First-principles data

- Li8TaNb7O24 (space group R3), Bi-on-Nb substitution (Bi_Nb): the study of a defect (r2SCAN, along one configuration coordinate) width of the defect's emission band at half its height, at 300 K 0.60 eV, defect's Huang-Rhys factor 9.5
- BeZnSi2P4 (space group I-4): DD-RSH-CAM calculated band gap by DD-RSH-CAM 2.01 eV
- Ni3(AsO4)2(130) surface (space group Cmce): r2SCAN surface energy 1.17 J/m²
- Cd4TeSe3 (space group Pmm2): HSE06+D3 calculated least direct gap 1.35 eV, calculated band gap with spin-orbit coupling 1.21 eV, density 5.82 g/cm³, energy above competing phases 9 meV/atom
- HfVGe (space group P4/nmm): PBEsol net magnetic moment 0.00 μB per atom
- Ni5Ga6 (space group P-3m1): r2SCAN net magnetic moment 0.00 μB per atom
- Dy2Fe14Al3(12-32) surface (space group R-3m): r2SCAN surface energy 1.95 J/m²
- In2ThSe3 (space group P2_1/m): r2SCAN+rVV10 volume 31.8 Å³ per atom
- Sc3HfN4 (space group Cmmm), interstitial Zn: r2SCAN binding energy of one added Zn atom -7.30 eV, voltage for one added Zn atom -3.65 V, volume that one added Zn atom takes up 15.3 Å³, change of the cell's net moment with one Zn atom added 0.00 μB
- TeSe4(100) surface (space group Cc): r2SCAN+rVV10 surface energy 0.11 J/m²
- Sc5Si6(111) surface (space group Cmmm): r2SCAN surface energy 1.19 J/m²
- L21 ScNi2Al: r2SCAN+rVV10 formation energy -0.62 eV per atom